DFT results

a bilayer of H-WSTe (S-W-Te from the bottom) on WSe2 midway between AbA BaB and AbA CbC stacking, sites lettered from the bottom, anions in capitals, strained to a common lattice by optB86b-vdW (remark: not checked against measurements) -> electrostatic potential of the top vacuum region relative to the bottom one 1341.1 mV